Simulation summary

r2SCAN predicts that GdRh₃ in No. 194 has a nearest-neighbour Rh–Rh distance of 2.61 Å and a Gd–Rh nearest-neighbor distance of 3.01 Å.

r2SCAN predicts that Pt2PoO4 in I41/a has a volume of 12.5 A^3/atom.

r2SCAN gives Sr2Zn3Ga in Fmmm an imaginary part of the interband dielectric function at 0.5 eV of 93, an imaginary part of the interband dielectric function at 0.75 eV of 38, an imaginary part of the interband dielectric function at 1 eV of 27, an imaginary part of the interband dielectric function at 1.25 eV of 23, an imaginary part of the interband dielectric function at 1.5 eV of 18 and an imaginary part of the interband dielectric function at 2 eV of 6.4.

HSE06 gives Zn₃AsIBr₂ in No. 6 a theoretical electronic band gap of 2.39 eV.